Computed values

1. NaMg<sub>2</sub>AlS<sub>4</sub>(100) surface [No. 121], 15.0 Å thick film: HSE06 average nearest-neighbor distance 2.352 Å, separation of the film's two opposite outermost atomic planes 14.63 Å, minimum interatomic distance 2.195 Å